Calculations on cubic Ta3Ni [Pm-3n] with optB88-vdW yield a N(E) within ~0.4 eV of E_F of 1.012 states/eV per atom.
Calculations on chromium at the titanium position (next to 10 Pd and 4 Ti) in tetragonal Ti3Pd5 [P4/mmm] (on 1 of 12 sublattice sites) with TM yield a N(E) within ~0.4 eV of E_F of 0.770 states/eV per atom, a spin polarisation in the vicinity of the Fermi level of -1.76 % and a largest local magnetic moment (spin contribution) of 2.951 Bohr magnetons.
Calculations on a neutral tin self-interstitial in trigonal TaSn2S4Se2 [P-3m1] (36-atom host supercell) with HSE06+D3(BJ) yield a N(E) within ~0.4 eV of E_F of 0.204 states/eV per atom.
With optB88-vdW, we obtain for rhombohedral VMoMnFeAl [R3m] a N(E) within ~0.4 eV of E_F of 0.664 states/eV per atom.
With r2SCAN+SOC, we obtain for tetragonal Ca2ScPd3As4 [P-4m2] a N(E) within ~0.4 eV of E_F of 0.366 states/eV per atom.
Calculations on gallium at the boron position in orthorhombic LaOs2B2 [Fddd] (on 1 of 12 sublattice sites) with r2SCAN+D3(BJ)+SOC yield a N(E) within ~0.4 eV of E_F of 0.446 states/eV per atom.
With DFT-PBEsol, we obtain for neutral lutetium on the rhodium site (next to 6 Lu and 3 Sn) in trigonal LuRhSn [P31m] (27-atom host supercell) a N(E) within ~0.4 eV of E_F of 0.494 states/eV per atom.
With DFT-PBEsol, we obtain for chromium at the yttrium position in AlB2-type YB2 [P6/mmm] (on 1 of 8 sublattice sites) a N(E) within ~0.4 eV of E_F of 0.301 states/eV per atom, a spin polarisation in the vicinity of the Fermi level of -5.66 %, a cell spin magnetic moment of 0.811 Bohr magnetons and a largest local magnetic moment (spin contribution) of 1.091 Bohr magnetons.
Calculations on phosphorus at the carbon position (next to 4 Sn) in orthorhombic Sn2Si2CGe3 [Cmm2] (dopant: P, 16.7%) with HISS yield a N(E) within ~0.4 eV of E_F of 0.071 states/eV per atom.
Calculations on monoclinic La3YPt8 [Cm] with DFT-r2SCAN yield a N(E) within ~0.4 eV of E_F of 0.470 states/eV per atom.
With DFT-PBEsol, we obtain for a neutral copper vacancy in tetragonal AuCu2GeTe4 [I-42m] (32-atom host supercell) a N(E) within ~0.4 eV of E_F of 0.483 states/eV per atom.
Calculations on a neutral Ni-on-Pt antisite (next to 7 Al and 1 Ni) in Pt3NiCuAl7 [Amm2] (24-atom cell) with DFT-r2SCAN yield a N(E) within ~0.4 eV of E_F of 0.368 states/eV per atom.